{"compound": "2H-niobium disulfide", "method": "DFT-r2SCAN", "remark": "doubtful: the cells may differ in a second way, such as a distortion that only some of them made, so their differences needn't come from the stated change", "density of states within about 0.4 eV of the Fermi level [states/eV per atom]": 0.693}